r2SCAN meta-GGA predicts that Sr3USc2P6 [C2/m] has a formation enthalpy of -1.4 eV per atom.